Relaxed structures from a DFT study of N on O's site near the interface of Al2O3 on Al0.25Ga0.75N(0001)

They can include metastable forms and reference structures, such as a clean host or a free molecule. Learned potentials proposed many of the starting structures, and made any amorphous part.

A periodic cell (Al71Ga56H4N76O78, net moment 1 μB), relaxed in r2SCAN:
285
Lattice="11.4785 0 0 -0.4415 11.47 0 -0.3357 -0.4538 23.5157" pbc="T T T"
N 3.51 0.89 0.014
N 5.594 3.175 0.053
N 2.553 3.985 0.088
N 10.977 4.772 0.051
N 7.87 5.486 0.086
N 0.808 10.08 0.071
N 0.371 1.667 0.197
N 8.747 2.388 0.173
N 4.726 6.289 0.23
N 6.932 8.583 0.193
N 6.548 0.157 0.325
N 1.751 7.074 0.278
N 10.059 7.829 0.331
N 3.957 9.325 0.261
N 9.122 10.905 0.336
Al 5.191 1.451 0.738
Ga 2.189 2.178 0.718
Ga 10.501 3.006 0.74
Ga 7.377 3.712 0.704
Ga 4.328 4.462 0.772
Ga 1.229 5.239 0.772
Ga 9.612 5.974 0.793
Ga 6.56 6.753 0.794
Ga 2.573 10.62 0.761
Ga 10.963 11.33 0.809
Al 8.298 0.709 0.89
Al 3.495 7.569 0.856
Ga 0.368 8.34 0.858
Ga 8.681 9.073 0.904
Al 5.677 9.829 0.865
N 5.175 1.388 2.678
N 2.158 2.164 2.696
N 10.524 2.965 2.702
N 7.402 3.718 2.697
N 4.317 4.483 2.731
N 1.245 5.295 2.74
N 6.529 6.791 2.748
N 3.401 7.555 2.742
N 2.555 10.666 2.722
N 8.244 0.674 2.768
N 9.625 6.001 2.758
N 0.399 8.299 2.799
N 8.729 9.08 2.822
N 5.664 9.886 2.753
N 10.951 11.365 2.754
Al 6.506 0.177 3.346
Al 3.445 0.928 3.338
Ga 5.641 3.188 3.326
Ga 2.547 3.971 3.341
Ga 0.369 1.692 3.352
Ga 8.744 2.468 3.354
Ga 10.96 4.738 3.379
Ga 7.843 5.496 3.358
Ga 4.756 6.277 3.356
Al 1.685 7.034 3.374
Ga 10.074 7.794 3.381
Ga 6.955 8.573 3.411
Ga 3.871 9.36 3.352
Ga 0.811 10.109 3.398
Ga 9.167 10.882 3.396
N 6.517 0.174 5.247
N 3.401 0.892 5.257
N 0.31 1.717 5.314
N 8.782 2.471 5.316
N 5.641 3.21 5.285
N 2.539 3.971 5.297
N 10.927 4.699 5.342
N 7.811 5.539 5.315
N 4.792 6.309 5.315
N 1.662 7.028 5.275
N 10.033 7.831 5.335
N 3.836 9.383 5.305
N 0.824 10.121 5.346
N 6.986 8.557 5.363
N 9.17 10.832 5.35
Ga 8.282 0.675 5.927
Ga 5.171 1.426 5.907
Ga 2.094 2.187 5.947
Al 10.502 2.953 5.949
Ga 7.413 3.728 5.919
Ga 4.314 4.502 5.893
Ga 9.605 6.019 5.922
Al 6.527 6.8 5.912
Ga 3.425 7.576 5.919
Ga 0.345 8.321 5.938
Al 8.732 9.079 5.932
Ga 5.629 9.863 5.92
Al 2.547 10.628 5.929
Ga 11.387 -0.087 5.962
Ga 1.22 5.249 5.954
N 4.259 4.493 7.836
N 6.524 6.803 7.802
N 8.746 9.093 7.829
N 2.559 10.605 7.83
N -0.064 -0.054 7.923
N 8.276 0.703 7.888
N 5.15 1.444 7.859
N 2.049 2.226 7.928
N 10.488 2.901 7.862
N 7.428 3.696 7.875
N 1.242 5.223 7.932
N 9.61 6.009 7.866
N 3.424 7.621 7.876
N 0.34 8.314 7.89
N 5.575 9.873 7.87
Ga 5.616 3.235 8.446
Ga 4.748 6.294 8.421
Ga 6.954 8.614 8.441
Ga 6.492 0.191 8.505
Ga 3.385 0.92 8.516
Al 0.32 1.686 8.546
Al 8.737 2.446 8.466
Al 2.562 3.968 8.485
Ga 10.897 4.716 8.508
Ga 7.832 5.519 8.47
Ga 1.669 7.051 8.511
Ga 10.05 7.789 8.51
Al 3.845 9.377 8.479
Ga 0.801 10.093 8.542
Ga 9.187 10.881 8.499
N 4.751 6.275 10.345
N 8.755 2.466 10.352
N 5.581 3.274 10.385
N 2.633 3.981 10.398
N 7.797 5.534 10.419
N 6.924 8.695 10.377
N 3.838 9.418 10.38
N 9.201 10.881 10.444
N 6.442 0.206 10.47
N 3.35 0.892 10.488
N 0.283 1.683 10.498
N 10.858 4.695 10.482
N 1.675 7.031 10.489
N 10.049 7.758 10.459
N 0.839 10.048 10.512
Ga 7.384 3.715 10.923
Ga 1.215 5.202 10.896
Ga 5.104 1.517 11.038
Al 10.435 2.93 11.049
Al 4.358 4.561 11.003
Ga 6.49 6.862 10.958
Ga 3.478 7.598 10.976
Ga 8.733 9.107 11
Al 5.583 9.906 10.99
Ga 8.265 0.681 11.064
Ga 2.064 2.23 11.069
Al 2.537 10.607 11.131
Ga -0.078 -0.183 11.188
Ga 9.523 6.008 11.178
Ga 0.324 8.261 11.154
H 8.304 0.673 12.595
O 1.13 4.999 12.728
O 6.58 7.332 12.727
O 5.335 9.895 12.734
O 7.293 3.372 12.757
O 4.681 4.756 12.78
O 3.847 7.483 12.782
O 9.044 8.965 12.824
O 4.693 2.032 12.856
O 10.369 2.982 12.875
O 2.579 10.822 12.938
O 1.837 2.425 12.989
O 8.979 6.11 13.01
O -0.265 10.725 12.992
O 0.213 7.892 13.06
Al 5.646 3.387 13.644
Al 8.137 7.65 13.558
Al 0.481 3.564 13.661
Al 5.309 8.273 13.698
Al 8.716 2.855 13.752
Al 3.944 6.045 13.814
Al 0.799 6.383 13.79
Al 4.163 10.703 13.825
Al 3.276 2.158 14.001
Al 10.544 9.203 13.955
Al 1.528 -0.274 14.214
O 8.603 1.273 14.6
O -0.407 5.378 14.605
O 2.366 6.182 14.667
O 5.441 0.416 14.829
Al 9.292 5.706 14.802
O 6.939 8.552 14.757
O 4.101 3.492 14.898
O 5.075 6.769 14.919
O 4.228 9.287 14.866
O 0.332 0.849 15.015
O 9.567 7.609 14.994
O 2.979 0.75 15.076
O 6.647 2.912 15.091
O 8.993 3.949 15.062
O 9.428 10.196 15.121
Al 10.077 0.453 15.241
O 0.712 9.695 15.153
Al 6.962 1.088 15.432
O 0.83 3.392 15.393
O 7.487 5.845 15.522
Al 7.962 9.542 15.853
Al 6.481 7.228 16.013
Al 7.454 4.139 16.184
Al -0.164 4.774 16.333
Al 4.41 0.77 16.395
Al 2.309 6.371 16.437
O 7.19 11.007 16.39
Al 0.431 1.98 16.492
Al 4.269 3.841 16.637
Al 4.002 9.022 16.555
O 2.475 8.12 16.739
O 10.201 1.307 16.754
O 9.702 5.702 16.826
Al 0.96 9.15 16.803
O 0.693 6.167 16.899
Al 9.625 7.484 16.921
O 6.071 1.341 17.042
O 7.956 8.167 16.989
O 5.878 4.411 17.227
O 5.284 7.94 17.224
O 3.728 2.259 17.293
O 3.233 5.148 17.302
O 10.778 8.797 17.322
O 3.907 10.648 17.296
O -0.316 3.447 17.52
O 8.415 3.714 17.682
Al 7.092 0.28 17.921
Al 9.524 2.389 17.963
N 1.199 1.436 18.173
O 1.556 9.819 18.401
Al 9.1 5.231 18.578
O 8.414 1.081 18.65
O 9.731 7.11 18.878
Al 5.065 7.57 18.948
Al 5.952 4.564 19.036
Al 10.251 9.177 19.016
Al 3.52 2.295 19.084
O 5.859 10.681 19.081
Al 1.491 -0.098 19.188
Al 0.41 3.103 19.217
O 8.648 10.004 19.192
Al 4.049 10.54 19.207
O 2.242 3.596 19.26
Al 2.929 5.261 19.25
O 4.671 5.896 19.306
O 3.728 8.704 19.267
O -0.665 10.889 19.268
O 1.688 6.565 19.358
O 3.391 0.515 19.458
O 10.454 2.051 19.472
O 10.656 4.796 19.534
Al 1.932 8.361 19.541
Al 9.791 0.365 19.556
O 4.999 3.166 19.607
O 7.551 5.144 19.598
Al -0.173 6.538 19.691
Al 7.08 9.601 19.728
O 6.492 7.998 19.809
O 0.12 8.409 19.968
O 1.597 -0.36 21.063
O 0.577 3.397 21.159
O 3.053 5.06 21.193
O 3.977 10.511 21.188
O 9.29 0.498 21.3
O 6.732 1.91 21.297
O 3.453 2.198 21.343
O 2.048 8.571 21.36
Al 5.314 2.856 21.508
O 8.924 3.738 21.468
O 5.82 4.685 21.49
Al 7.613 5.044 21.542
O 10.845 6.267 21.458
O 7.221 9.669 21.499
Al 3.199 0.357 21.57
Al 10.621 4.405 21.569
O 8.031 6.838 21.619
O 4.827 7.548 21.606
O 10.013 9.172 21.621
Al 0.468 9.495 21.642
Al 2.251 3.547 21.71
Al 8.36 2.011 21.792
Al 6.631 7.979 21.761
Al 4.481 5.806 21.883
Al 3.671 8.906 21.912
Al 9.651 7.429 22.019
Al 8.742 10.371 22.033
H 0.032 1.196 22.691
H 6.247 -0.305 22.814
H 1.379 6.652 22.773

A periodic cell (Al71Ga56H4N76O78, charge +1), relaxed in r2SCAN:
285
Lattice="11.4785 0 0 -0.4415 11.47 0 -0.3357 -0.4538 23.5157" pbc="T T T"
N 3.509 0.893 0.024
N 5.596 3.171 0.038
N 2.554 3.98 0.088
N 10.984 4.759 0.08
N 7.887 5.473 0.07
N 0.805 10.069 0.069
N 0.376 1.662 0.202
N 8.753 2.375 0.166
N 4.736 6.288 0.221
N 6.94 8.585 0.183
N 6.551 0.156 0.322
N 1.757 7.069 0.276
N 10.065 7.82 0.324
N 3.962 9.33 0.251
N 9.132 10.908 0.324
Al 5.195 1.448 0.743
Ga 2.189 2.176 0.736
Ga 7.382 3.705 0.705
Ga 10.503 2.988 0.76
Ga 4.335 4.463 0.771
Ga 1.242 5.239 0.793
Ga 9.614 5.973 0.81
Ga 6.572 6.751 0.786
Ga 2.572 10.614 0.765
Ga 10.97 11.325 0.819
Al 8.3 0.699 0.894
Al 3.503 7.571 0.852
Ga 0.372 8.332 0.864
Ga 8.689 9.073 0.9
Al 5.681 9.827 0.865
N 5.177 1.386 2.676
N 2.159 2.163 2.702
N 10.524 2.96 2.709
N 7.404 3.714 2.69
N 4.321 4.48 2.724
N 1.249 5.292 2.747
N 6.536 6.787 2.737
N 3.405 7.553 2.736
N 5.667 9.883 2.749
N 2.556 10.663 2.721
N 8.247 0.669 2.767
N 9.627 5.998 2.762
N 0.402 8.295 2.799
N 8.734 9.078 2.814
N 10.954 11.361 2.756
Al 6.507 0.174 3.348
Al 3.447 0.925 3.343
Ga 5.643 3.186 3.329
Ga 0.371 1.688 3.363
Ga 8.743 2.463 3.361
Ga 2.554 3.969 3.351
Ga 10.962 4.734 3.387
Ga 7.844 5.492 3.362
Ga 4.76 6.276 3.354
Al 1.69 7.033 3.379
Ga 10.076 7.793 3.387
Ga 6.959 8.57 3.409
Ga 3.874 9.357 3.354
Ga 0.814 10.105 3.403
Ga 9.17 10.878 3.401
N 6.517 0.173 5.246
N 3.402 0.89 5.258
N 0.311 1.715 5.319
N 8.781 2.47 5.318
N 5.641 3.209 5.283
N 2.542 3.97 5.301
N 10.928 4.698 5.345
N 7.81 5.537 5.314
N 4.793 6.308 5.311
N 1.664 7.026 5.278
N 10.033 7.83 5.337
N 3.836 9.381 5.304
N 0.825 10.119 5.347
N 6.987 8.555 5.358
N 9.17 10.831 5.351
Ga 8.281 0.673 5.929
Ga 5.171 1.424 5.908
Ga 7.411 3.727 5.922
Ga 4.316 4.502 5.897
Ga 9.604 6.018 5.924
Al 6.526 6.799 5.912
Ga 3.427 7.574 5.922
Ga 0.346 8.319 5.941
Al 8.731 9.077 5.934
Ga 5.629 9.861 5.919
Al 2.548 10.626 5.932
Ga 11.388 -0.089 5.965
Ga 2.096 2.185 5.952
Al 10.501 2.951 5.953
Ga 1.221 5.248 5.957
N 4.257 4.493 7.839
N 6.52 6.804 7.802
N 8.742 9.093 7.829
N 2.557 10.604 7.833
N -0.065 -0.054 7.924
N 8.274 0.703 7.887
N 5.149 1.445 7.859
N 2.048 2.225 7.932
N 10.486 2.9 7.866
N 7.425 3.696 7.877
N 1.24 5.222 7.934
N 9.607 6.008 7.866
N 3.423 7.619 7.878
N 0.339 8.315 7.893
N 5.572 9.871 7.867
Ga 5.613 3.235 8.448
Ga 4.747 6.294 8.425
Ga 6.95 8.615 8.441
Ga 6.489 0.189 8.501
Ga 3.385 0.918 8.516
Al 0.319 1.686 8.546
Al 8.734 2.445 8.466
Al 2.561 3.967 8.487
Ga 10.894 4.716 8.508
Ga 7.827 5.521 8.467
Ga 1.667 7.049 8.511
Ga 10.047 7.79 8.505
Al 3.844 9.376 8.48
Ga 0.799 10.094 8.545
Ga 9.185 10.882 8.495
N 8.75 2.467 10.354
N 5.576 3.275 10.39
N 2.629 3.981 10.403
N 7.789 5.538 10.417
N 4.746 6.275 10.351
N 6.918 8.698 10.378
N 3.833 9.418 10.382
N 9.201 10.884 10.439
N 6.438 0.204 10.462
N 3.351 0.889 10.491
N 0.282 1.685 10.502
N 10.852 4.696 10.484
N 1.67 7.028 10.491
N 10.043 7.761 10.454
N 0.833 10.051 10.521
Ga 7.38 3.719 10.917
Ga 1.209 5.2 10.894
Ga 5.107 1.513 11.034
Al 10.43 2.93 11.044
Al 4.353 4.562 11.007
Ga 6.484 6.868 10.96
Ga 3.471 7.599 10.974
Ga 8.729 9.112 10.987
Al 5.577 9.91 10.993
Ga 8.259 0.678 11.056
Ga 2.066 2.226 11.062
Ga 0.318 8.261 11.142
Al 2.534 10.606 11.133
Ga -0.084 -0.179 11.188
Ga 9.515 6.014 11.164
H 8.286 0.65 12.583
O 1.121 4.992 12.734
O 6.558 7.351 12.731
O 5.314 9.913 12.739
O 7.294 3.391 12.757
O 4.666 4.748 12.792
O 3.828 7.488 12.786
O 9.035 8.981 12.815
O 4.712 2.011 12.866
O 10.374 2.978 12.878
O 2.566 10.825 12.944
O 1.85 2.41 12.998
O 8.956 6.13 12.995
O -0.29 10.751 13.016
O 0.207 7.903 13.053
Al 8.114 7.678 13.546
Al 5.65 3.385 13.642
Al 0.501 3.536 13.637
Al 8.711 2.87 13.747
Al 5.283 8.292 13.696
Al 3.938 6.052 13.814
Al 0.803 6.394 13.775
Al 4.154 10.727 13.841
Al 10.53 9.199 13.943
Al 3.294 2.138 14
Al 1.103 11.171 14.215
O 8.596 1.268 14.55
O -0.417 5.444 14.618
O 2.357 6.183 14.675
Al 9.276 5.722 14.76
O 6.921 8.585 14.763
O 5.468 0.411 14.861
O 4.113 3.461 14.914
O 5.064 6.783 14.92
O 4.201 9.3 14.87
O 9.546 7.621 14.974
O 3.008 0.727 15.081
O 0.37 0.823 15.061
O 6.668 2.921 15.089
O 9.007 3.966 15.062
O 9.415 10.191 15.121
Al 10.085 0.443 15.151
O 0.703 9.679 15.163
Al 6.982 1.103 15.441
O 0.781 3.391 15.386
O 7.484 5.86 15.52
Al 7.936 9.578 15.87
Al 6.469 7.244 16.003
Al 7.454 4.157 16.179
Al -0.193 4.799 16.304
Al 4.432 0.777 16.408
Al 2.309 6.362 16.445
Al 0.361 1.992 16.482
O 7.229 11.064 16.451
O 10.134 1.335 16.646
Al 4.278 3.828 16.647
Al 3.986 9.026 16.559
O 9.694 5.733 16.844
O 2.46 8.114 16.763
Al 0.943 9.144 16.816
Al 9.598 7.505 16.854
O 0.716 6.106 16.963
O 7.947 8.182 16.986
O 6.09 1.387 17.066
O 5.89 4.402 17.235
O 5.28 7.955 17.222
O 3.694 2.249 17.31
O 3.273 5.162 17.3
O 10.771 8.754 17.337
O 3.914 10.657 17.302
O -0.358 3.463 17.495
O 8.426 3.725 17.681
Al 9.55 2.408 17.861
Al 7.131 0.369 17.973
N 0.833 1.488 18.431
O 1.543 9.839 18.404
Al 9.099 5.263 18.571
O 8.504 1.172 18.714
O 9.72 7.104 18.942
Al 5.068 7.587 18.944
Al 5.967 4.566 19.041
O 10.877 1.742 19.147
Al 3.522 2.305 19.114
Al 10.205 9.042 19.052
O 8.603 9.998 19.127
O 5.853 10.768 19.106
Al 0.456 3.316 19.212
O 2.26 3.638 19.219
Al 2.975 5.282 19.242
Al 4.022 10.573 19.194
Al 1.429 -0.127 19.267
O 4.703 5.909 19.314
O 3.733 8.725 19.263
O 3.29 0.523 19.401
O 1.722 6.556 19.376
O -0.675 10.718 19.353
Al 9.801 0.215 19.502
O 10.688 4.766 19.494
Al 1.941 8.36 19.538
O 5.009 3.165 19.61
O 7.571 5.138 19.602
Al -0.143 6.519 19.701
Al 7.04 9.639 19.728
O 6.491 8.027 19.805
O 0.139 8.351 19.98
O 1.571 -0.354 21.109
O 0.572 3.411 21.133
O 9.35 0.515 21.243
O 3.075 5.043 21.188
O 3.952 10.546 21.165
O 6.742 1.9 21.28
O 3.436 2.192 21.308
O 8.964 3.699 21.432
O 2.057 8.589 21.354
Al 5.329 2.856 21.513
O 5.836 4.682 21.481
Al 7.627 5.036 21.54
O 10.832 6.224 21.456
O 7.232 9.695 21.491
Al 3.171 0.363 21.606
O 8.026 6.835 21.609
O 4.832 7.559 21.598
O 9.998 9.149 21.59
Al 0.464 9.478 21.649
Al 2.256 3.549 21.724
Al 10.631 4.397 21.663
Al 8.361 1.99 21.798
Al 6.639 7.992 21.758
Al 4.496 5.811 21.878
Al 3.679 8.924 21.903
Al 9.647 7.409 22.016
Al 8.762 10.383 22.027
H 0.041 1.182 22.697
H 6.252 -0.303 22.811
H 1.386 6.644 22.771

A periodic cell (Al71Ga56H4N76O78, charge +1, net moment 2 μB), relaxed in r2SCAN:
285
Lattice="11.4785 0 0 -0.4415 11.47 0 -0.3357 -0.4538 23.5157" pbc="T T T"
N 3.501 0.898 0.023
N 5.588 3.185 0.041
N 2.543 3.99 0.105
N 10.965 4.792 0.144
N 7.868 5.499 0.083
N 0.806 10.086 0.077
N 0.364 1.681 0.208
N 8.744 2.401 0.176
N 4.715 6.295 0.208
N 6.926 8.599 0.187
N 6.544 0.171 0.322
N 1.744 7.08 0.282
N 10.051 7.844 0.334
N 3.956 9.337 0.258
N 9.12 10.924 0.329
Al 5.187 1.46 0.744
Ga 2.181 2.182 0.742
Ga 7.373 3.727 0.712
Ga 10.49 3.004 0.782
Ga 4.326 4.475 0.777
Ga 1.24 5.255 0.818
Ga 9.586 6.006 0.837
Ga 6.549 6.768 0.788
Ga 2.57 10.623 0.773
Ga 10.959 11.338 0.82
Al 8.292 0.72 0.895
Al 3.492 7.58 0.854
Ga 0.361 8.348 0.87
Ga 8.673 9.094 0.907
Al 5.673 9.842 0.869
N 5.171 1.4 2.676
N 2.153 2.173 2.706
N 10.518 2.973 2.724
N 7.397 3.73 2.696
N 4.315 4.493 2.728
N 6.523 6.802 2.739
N 3.397 7.565 2.737
N 2.552 10.675 2.726
N 8.24 0.686 2.769
N 1.245 5.306 2.764
N 9.615 6.017 2.781
N 0.395 8.308 2.804
N 8.724 9.094 2.82
N 5.66 9.897 2.752
N 10.948 11.374 2.758
Al 6.502 0.187 3.349
Al 3.443 0.937 3.346
Ga 5.637 3.199 3.332
Ga 0.366 1.699 3.369
Ga 8.734 2.477 3.367
Ga 2.549 3.979 3.357
Ga 10.954 4.751 3.395
Ga 7.831 5.508 3.37
Ga 4.752 6.289 3.359
Al 1.685 7.048 3.386
Ga 10.069 7.812 3.395
Ga 6.95 8.584 3.413
Ga 3.87 9.368 3.356
Ga 0.808 10.118 3.405
Ga 9.162 10.893 3.403
N 6.514 0.184 5.246
N 3.401 0.901 5.259
N 0.309 1.726 5.322
N 8.777 2.482 5.321
N 5.638 3.22 5.285
N 2.539 3.981 5.305
N 7.804 5.55 5.319
N 4.789 6.319 5.314
N 1.661 7.04 5.282
N 10.03 7.844 5.341
N 3.834 9.391 5.304
N 0.822 10.131 5.347
N 10.924 4.711 5.35
N 6.983 8.566 5.361
N 9.167 10.843 5.352
Ga 8.278 0.685 5.929
Ga 5.171 1.436 5.908
Ga 7.408 3.739 5.925
Ga 4.314 4.513 5.898
Ga 9.6 6.032 5.925
Al 6.522 6.811 5.917
Ga 3.425 7.586 5.925
Ga 0.343 8.331 5.943
Al 8.728 9.09 5.936
Ga 5.626 9.873 5.92
Al 2.547 10.636 5.93
Ga 11.385 -0.079 5.965
Ga 2.094 2.196 5.953
Al 10.498 2.962 5.954
Ga 1.218 5.261 5.958
N 4.259 4.503 7.838
N 6.52 6.813 7.804
N 8.743 9.102 7.83
N 2.561 10.613 7.828
N -0.064 -0.046 7.92
N 8.274 0.711 7.885
N 5.152 1.455 7.857
N 2.05 2.235 7.93
N 10.485 2.91 7.864
N 7.425 3.707 7.877
N 1.241 5.234 7.933
N 9.606 6.02 7.866
N 3.424 7.63 7.879
N 0.339 8.323 7.891
N 5.574 9.881 7.868
Ga 5.615 3.245 8.447
Ga 4.747 6.303 8.426
Ga 6.951 8.623 8.441
Ga 6.492 0.199 8.502
Ga 3.389 0.927 8.509
Al 0.319 1.694 8.539
Al 8.733 2.454 8.463
Al 2.562 3.979 8.482
Ga 10.893 4.727 8.502
Ga 7.829 5.531 8.47
Ga 1.668 7.062 8.511
Ga 10.049 7.8 8.508
Al 3.846 9.386 8.479
Ga 0.803 10.103 8.536
Ga 9.185 10.89 8.492
N 8.748 2.473 10.348
N 5.58 3.283 10.388
N 2.632 3.993 10.394
N 7.796 5.545 10.419
N 4.749 6.282 10.35
N 6.922 8.702 10.376
N 3.84 9.425 10.381
N 9.202 10.89 10.434
N 6.444 0.211 10.464
N 3.36 0.897 10.48
N 0.285 1.691 10.492
N 10.854 4.705 10.473
N 1.675 7.041 10.489
N 10.05 7.769 10.457
N 0.845 10.058 10.503
Ga 7.382 3.727 10.918
Ga 1.21 5.213 10.881
Ga 5.114 1.522 11.031
Ga 2.074 2.233 11.037
Al 10.429 2.938 11.024
Al 4.356 4.568 11.004
Ga 6.488 6.872 10.956
Ga 3.476 7.606 10.976
Ga 8.732 9.117 10.985
Al 5.585 9.914 10.988
Ga 8.265 0.684 11.056
Ga 0.325 8.275 11.147
Al 2.541 10.616 11.122
Ga -0.077 -0.18 11.169
Ga 9.522 6.021 11.172
H 8.302 0.658 12.585
O 1.106 5.005 12.718
O 6.564 7.34 12.729
O 5.334 9.908 12.734
O 7.299 3.398 12.758
O 4.673 4.752 12.788
O 3.837 7.492 12.787
O 9.029 8.979 12.812
O 4.724 2.023 12.86
O 10.372 2.994 12.852
O 2.583 10.84 12.935
O 1.876 2.423 12.961
O 8.968 6.129 13.007
O -0.26 10.695 12.966
O 0.215 7.905 13.057
Al 8.121 7.67 13.546
Al 5.658 3.395 13.644
Al 0.515 3.525 13.572
Al 8.723 2.888 13.74
Al 5.299 8.286 13.695
Al 3.949 6.052 13.811
Al 0.809 6.394 13.78
Al 4.168 10.717 13.823
Al 10.53 9.203 13.927
Al 3.304 2.146 13.989
Al 1.092 11.187 14.176
O 8.588 1.294 14.562
O -0.412 5.496 14.646
O 2.372 6.163 14.668
O 5.443 0.422 14.848
Al 9.292 5.738 14.788
O 6.926 8.57 14.758
O 0.306 0.894 14.872
O 4.118 3.466 14.915
O 5.071 6.776 14.927
O 4.224 9.302 14.866
O 9.528 7.645 14.988
O 2.97 0.759 15.084
O 6.662 2.931 15.099
O 9.017 3.975 15.057
O 9.429 10.211 15.099
Al 10.062 0.465 15.158
O 0.722 9.722 15.164
O 0.808 3.45 15.306
Al 6.968 1.107 15.431
O 7.494 5.857 15.555
Al 7.961 9.565 15.839
Al 6.478 7.244 16.012
Al 7.48 4.144 16.192
Al 0.406 2.028 16.305
Al -0.15 4.811 16.317
Al 4.422 0.766 16.404
Al 2.336 6.344 16.438
O 7.225 11.045 16.398
Al 4.303 3.811 16.649
Al 4.007 9.022 16.552
O 10.218 1.355 16.657
O 2.494 8.097 16.728
O 9.719 5.735 16.841
Al 0.974 9.117 16.787
Al 9.606 7.516 16.896
O 0.738 6.143 16.959
O 7.95 8.207 16.997
O 6.089 1.358 17.056
O 5.286 7.945 17.231
O 3.735 2.241 17.326
O 5.904 4.391 17.253
O 3.243 5.102 17.323
O 10.79 8.788 17.312
O 3.913 10.647 17.31
O -0.175 3.415 17.501
N 1.31 1.065 17.708
O 8.489 3.718 17.676
Al 7.143 0.325 17.935
Al 9.61 2.391 17.928
O 1.578 9.76 18.399
O 8.501 1.119 18.648
Al 9.078 5.277 18.554
O 9.71 7.161 18.898
Al 5.07 7.574 18.954
Al 10.248 9.154 19.007
Al 3.533 2.287 19.12
Al 5.948 4.58 19.056
O 5.883 10.727 19.087
Al 1.535 -0.189 19.197
O 2.145 3.494 19.23
Al 2.922 5.212 19.237
O 8.672 10.036 19.21
Al 4.066 10.545 19.209
O -0.627 10.881 19.219
Al 0.281 3.406 19.319
O 4.663 5.901 19.311
O 3.741 8.709 19.286
O 3.329 0.508 19.439
O 10.657 2.011 19.397
O 10.651 4.856 19.438
O 1.689 6.53 19.398
Al 9.851 0.371 19.558
O 4.974 3.189 19.626
O 7.557 5.152 19.593
Al 1.95 8.327 19.556
Al -0.187 6.568 19.693
Al 7.094 9.621 19.721
O 6.497 8.021 19.807
O 0.128 8.406 19.976
O 1.585 -0.371 21.065
O 0.542 3.55 21.2
O 3.074 5.005 21.157
O 3.967 10.534 21.179
O 9.333 0.537 21.291
O 6.753 1.951 21.275
O 3.421 2.188 21.326
O 2.052 8.569 21.369
Al 5.322 2.874 21.527
O 8.957 3.761 21.474
O 5.831 4.7 21.476
Al 7.618 5.063 21.545
O 10.802 6.264 21.456
O 7.229 9.694 21.493
Al 3.178 0.356 21.603
O 8.02 6.855 21.616
O 4.826 7.557 21.598
O 10.017 9.189 21.618
Al 2.237 3.549 21.745
Al 0.469 9.483 21.66
Al 8.37 2.031 21.805
Al 10.601 4.461 21.77
Al 6.627 8.003 21.761
Al 4.478 5.812 21.86
Al 3.676 8.918 21.911
Al 9.631 7.453 22.025
Al 8.749 10.399 22.028
H 0.013 1.205 22.703
H 6.246 -0.295 22.812
H 1.371 6.652 22.777
